Calculated properties

DFT-r2SCAN predicts that orthorhombic BrO2PbSb (Cmcm) has a ⟨q_Bader⟩(Pb) of 1.38 e, a ⟨q_Bader⟩(Sb) of 1.90 e, a ⟨q_Bader⟩(O) of -1.29 e and a ⟨q_Bader⟩(Br) of -0.70 e.

r2SCAN+rVV10 gives LiTl2LaBr6 (P21/c) a ⟨q_Bader⟩(Li) of 0.92 e, a ⟨q_Bader⟩(Tl) of 0.70 e, a ⟨q_Bader⟩(La) of 2.00 e and a ⟨q_Bader⟩(Br) of -0.72 e.

r2SCAN+rVV10 predicts that CsRbSiTeSe2 (C2/m) has a ⟨q_Bader⟩(Cs) of 0.79 e, a ⟨q_Bader⟩(Rb) of 0.81 e, a ⟨q_Bader⟩(Si) of 1.83 e, a ⟨q_Bader⟩(Te) of -0.91 e and a ⟨q_Bader⟩(Se) of -1.26 e.

r2SCAN+U predicts that Mg3Fe4V6O24 (P-1) has a ⟨q_Bader⟩(Mg) of 1.78 e, a ⟨q_Bader⟩(Fe) of 2.00 e, a ⟨q_Bader⟩(V) of 2.31 e and a ⟨q_Bader⟩(O) of -1.13 e.

DFT-r2SCAN gives tetragonal Al3Ca2Ga4Mg (P-4m2) a ⟨q_Bader⟩(Ca) of 1.39 e, a ⟨q_Bader⟩(Mg) of 1.50 e, a ⟨q_Bader⟩(Ga) of -1.77 e and a ⟨q_Bader⟩(Al) of 0.94 e.

r2SCAN+rVV10 predicts that rhombohedral I8In3K3Sr (R-3m) has a ⟨q_Bader⟩(K) of 0.82 e, a ⟨q_Bader⟩(Sr) of 1.54 e, a ⟨q_Bader⟩(In) of 0.65 e and a ⟨q_Bader⟩(I) of -0.74 e.

DFT-r2SCAN predicts that monoclinic Pt3Sc2Zn2 (C2/m) has a ⟨q_Bader⟩(Sc) of 1.68 e, a ⟨q_Bader⟩(Pt) of -1.30 e and a ⟨q_Bader⟩(Zn) of 0.27 e.

DFT-r2SCAN gives rhombohedral IrMg6Zn12 (R-3) a ⟨q_Bader⟩(Mg) of 1.56 e, a ⟨q_Bader⟩(Ir) of -2.55 e and a ⟨q_Bader⟩(Zn) of -0.57 e.

DFT-r2SCAN gives tetragonal CuNbTi2 (P4/mmm) a ⟨q_Bader⟩(Ti) of 0.96 e, a ⟨q_Bader⟩(Nb) of -0.70 e and a ⟨q_Bader⟩(Cu) of -1.22 e.

DFT-r2SCAN gives orthorhombic Ba2F8Hf (Pnma) a ⟨q_Bader⟩(Ba) of 1.76 e, a ⟨q_Bader⟩(Hf) of 2.90 e and a ⟨q_Bader⟩(F) of -0.80 e.

DFT-r2SCAN gives orthorhombic CdGdO7SbTi (Imma) a ⟨q_Bader⟩(Gd) of 2.21 e, a ⟨q_Bader⟩(Cd) of 1.36 e, a ⟨q_Bader⟩(Ti) of 2.40 e, a ⟨q_Bader⟩(Sb) of 3.11 e and a ⟨q_Bader⟩(O) of -1.30 e.

DFT-r2SCAN predicts that HfNiGa (P-62m) has a ⟨q_Bader⟩(Hf) of 1.60 e, a ⟨q_Bader⟩(Ni) of -1.24 e and a ⟨q_Bader⟩(Ga) of -0.36 e.

r2SCAN+rVV10 gives KPbBeBr5 (C2/c) a ⟨q_Bader⟩(K) of 0.87 e, a ⟨q_Bader⟩(Pb) of 1.22 e, a ⟨q_Bader⟩(Be) of 1.69 e and a ⟨q_Bader⟩(Br) of -0.75 e.

DFT-r2SCAN gives monoclinic CaSn6Sr2 (C2/m) a ⟨q_Bader⟩(Sr) of 1.37 e, a ⟨q_Bader⟩(Ca) of 1.33 e and a ⟨q_Bader⟩(Sn) of -0.68 e.

r2SCAN+U predicts that monoclinic MnO8TaZr2 (C2/m) has a ⟨q_Bader⟩(Mn) of 1.88 e, a ⟨q_Bader⟩(Zr) of 2.71 e, a ⟨q_Bader⟩(Ta) of 3.07 e and a ⟨q_Bader⟩(O) of -1.30 e.

DFT-r2SCAN predicts that tetragonal Ge3MoTi4 (I4/mcm) has a ⟨q_Bader⟩(Ti) of 1.15 e, a ⟨q_Bader⟩(Mo) of -0.08 e and a ⟨q_Bader⟩(Ge) of -1.51 e.

r2SCAN+rVV10 predicts that monoclinic Bi2Nb (C2/m) has a ⟨q_Bader⟩(Nb) of 0.83 e and a ⟨q_Bader⟩(Bi) of -0.41 e.

r2SCAN+rVV10 predicts that tetragonal AuBaSb (I41md) has a ⟨q_Bader⟩(Ba) of 1.35 e, a ⟨q_Bader⟩(Au) of -0.82 e and a ⟨q_Bader⟩(Sb) of -0.53 e.

DFT-r2SCAN predicts that tetragonal CsF4KMg (I4mm) has a ⟨q_Bader⟩(Cs) of 0.90 e, a ⟨q_Bader⟩(K) of 0.89 e, a ⟨q_Bader⟩(Mg) of 1.79 e and a ⟨q_Bader⟩(F) of -0.90 e.

DFT-r2SCAN gives tetragonal AgIn2Y (I4/mmm) a ⟨q_Bader⟩(Y) of 1.55 e, a ⟨q_Bader⟩(Ag) of -0.74 e and a ⟨q_Bader⟩(In) of -0.41 e.

DFT-r2SCAN predicts that hexagonal GaNbS2 (P-6m2) has a ⟨q_Bader⟩(Ga) of 0.37 e, a ⟨q_Bader⟩(Nb) of 1.56 e and a ⟨q_Bader⟩(S) of -0.97 e.

r2SCAN+U gives tetragonal CeKO4Ti (P4/nmm) a ⟨q_Bader⟩(K) of 0.84 e, a ⟨q_Bader⟩(Ce) of 2.11 e, a ⟨q_Bader⟩(Ti) of 2.31 e and a ⟨q_Bader⟩(O) of -1.31 e.

DFT-r2SCAN gives La4C5Cl2 (C2/m) a ⟨q_Bader⟩(La) of 1.74 e, a ⟨q_Bader⟩(C) of -1.06 e and a ⟨q_Bader⟩(Cl) of -0.83 e.

DFT-r2SCAN gives tetragonal CoHf2Rh (P4/mmm) a ⟨q_Bader⟩(Hf) of 1.49 e, a ⟨q_Bader⟩(Co) of -1.11 e and a ⟨q_Bader⟩(Rh) of -1.87 e.

DFT-r2SCAN predicts that rhombohedral Cr3Cu2HfSe8 (R-3m) has a ⟨q_Bader⟩(Cu) of 0.50 e, a ⟨q_Bader⟩(Cr) of 1.25 e, a ⟨q_Bader⟩(Hf) of 2.09 e and a ⟨q_Bader⟩(Se) of -0.86 e.

r2SCAN+U gives orthorhombic FeMgNiO9P2 (Pnma) a ⟨q_Bader⟩(Mg) of 1.80 e, a ⟨q_Bader⟩(Ni) of 1.51 e, a ⟨q_Bader⟩(Fe) of 2.02 e, a ⟨q_Bader⟩(P) of 3.88 e and a ⟨q_Bader⟩(O) of -1.46 e.

r2SCAN+rVV10 gives monoclinic C8H4F4O (P21/c) a ⟨q_Bader⟩(C) of 0.43 e, a ⟨q_Bader⟩(H) of 0.11 e, a ⟨q_Bader⟩(O) of -1.16 e and a ⟨q_Bader⟩(F) of -0.68 e.

r2SCAN+rVV10 predicts that monoclinic diselenium pentoxide (P21/c) has a ⟨q_Bader⟩(Se) of 2.52 e and a ⟨q_Bader⟩(O) of -1.01 e.

DFT-r2SCAN gives tetragonal FeRh4SnZn2 (P4/mmm) a ⟨q_Bader⟩(Fe) of 0.75 e, a ⟨q_Bader⟩(Rh) of -0.62 e, a ⟨q_Bader⟩(Zn) of 0.46 e and a ⟨q_Bader⟩(Sn) of 0.81 e.

r2SCAN+rVV10 gives tetragonal Ag2Se4Ta (P-42m) a ⟨q_Bader⟩(Ag) of 0.27 e, a ⟨q_Bader⟩(Ta) of 1.77 e and a ⟨q_Bader⟩(Se) of -0.58 e.

DFT-r2SCAN gives HfTiMoAu (P4mm) a ⟨q_Bader⟩(Hf) of 1.32 e, a ⟨q_Bader⟩(Ti) of 1.24 e, a ⟨q_Bader⟩(Mo) of -1.07 e and a ⟨q_Bader⟩(Au) of -1.48 e.

DFT-r2SCAN gives CsInSn2F8 (P-1) a ⟨q_Bader⟩(Cs) of 0.91 e, a ⟨q_Bader⟩(In) of 2.21 e, a ⟨q_Bader⟩(Sn) of 1.61 e and a ⟨q_Bader⟩(F) of -0.79 e.